| crystal | space group | case | theory | remark | Eem for electron capture at q = -2 (vertical, if radiative) [eV] |
|---|---|---|---|---|---|
| monoclinic HfO2 | P21/c | Li on Hf's site, net spin 1 μB at charge -2 and 0 μB at charge -3 | hybrid DFT (HSE06) | one charge is never the lowest (negative U); such energies were too low in their lab check | 2.83 |